First-principles data

DFT-r2SCAN predicts that Sc3AuAl3Si2 (P-62m) has a ρλ along the worst axis of 36.3 ×10⁻¹⁶ Ω m².
DFT-r2SCAN gives Pd4AuIn (C2/m) a N(EF) with SOC of 0.37 per eV per atom.
DFT-r2SCAN predicts that Rb₂Zn₃PuF₁₂ (R-3m, no. 166) has a computed Eg of 1.48 eV.
r²SCAN shifted to the HSE06 gap predicts that Sr₂RhTeO₆ (C2/m, no. 12) has a n(589 nm) at 7° from the a axis of 2.07, a 589 nm index of refraction with vibration direction nearly normal to (001) of 2.20 and an index of refraction for b-polarized light (589 nm) of 2.26.
r²SCAN+rVV10 gives Rb₆OI₂Cl₂ (C2/m, no. 12) a minimum rubidium–oxygen bond distance d_min of 2.74 angstrom, a minimum rubidium–chlorine bond distance d_min of 3.24 angstrom and a minimum rubidium–iodine bond distance d_min of 3.62 angstrom.
DFT-HSE06 gives Sn3W(PO4)6 (R3) a computed Eg of 4.22 eV.
DFT-HSE06 predicts that Cr₄MnGa (C2/m, no. 12) has a computed Eg of 0.00 eV.
DFT-r2SCAN predicts that EuGe2-type BaSi₂ has an unscreened intraband plasma energy of 3.45 eV, an unscreened plasma energy (minimum over polarisation directions) of 2.92 eV, a lowest plasmon energy of 11.69 eV, a percentage of solar radiation absorbed by an opaque slab of 58 %, a T_vis of a 10 nm film of 34 % and a hyperbolic spectral bandwidth Δ(ħω) of 0.00 eV.